Calculated properties

We ran r²SCAN+rVV10 on the ligand transfer F* + Si(CH3)3(NMe2) → NMe2* + SiF(CH3)3, which hands NMe2 to a top Al atom (originally bonded to 6 F) on 6-coordinate surface site on α-AlF3(01-12) (lateral cell area of 1.92 nm²) and found that its net Bader charge on the reacting Al atom at the saddle point is 2.63 e, its net Bader charge on the reacting F atom at the saddle point is -0.91 e, its net Bader charge on the reacting Si atom at the saddle point is 2.90 e and its net Bader charge on the reacting N atom at the saddle point is -1.35 e.